| compound | symmetry | theory | RI at 589 nm (polarization ⊥ c) | n<sub>c</sub>(589 nm) |
|---|---|---|---|---|
| Li<sub>2</sub>CeNiO<sub>4</sub> | I-4m2 | r2SCAN+U shifted to the HSE06 gap | 2.12 | 2.14 |